First-principles data

- bare Cu(111) as against amorphous TiO$_2$ with 4.1 × 10¹⁴ OH/cm², initial uptake of methoxo(methyl)bis(methylcyclopentadienyl)hafnium with no inhibitor, precursor gas at 10 Pa: transition-state theory on rev-vdW-DF2//r2SCAN+rVV10 (no better than guessing on published processes) (remark: this method missed its lab check on sticking probabilities; first steps on ideal surfaces, not a film's selectivity; one patch of a glass that a learned potential made; the limits are for a further step that takes 1 s or no time; this approach missed its lab check on selectivity; uptake on Cu(111) may be too high) lower bound on the orders of magnitude by which uptake is faster on Cu(111) than on TiO$_2$ at 150 °C -11.7, lower bound on the orders of magnitude by which uptake is faster on Cu(111) than on TiO$_2$ at 250 °C -10.8, lower bound on the orders of magnitude by which uptake is faster on Cu(111) than on TiO$_2$ at 350 °C -9.6, log10(uptake rate on Cu(111) / uptake rate on TiO$_2$) at 150 °C, upper limit -3.4, log10(uptake rate on Cu(111) / uptake rate on TiO$_2$) at 250 °C, upper limit -4.1, log10(uptake rate on Cu(111) / uptake rate on TiO$_2$) at 350 °C, upper limit -4.0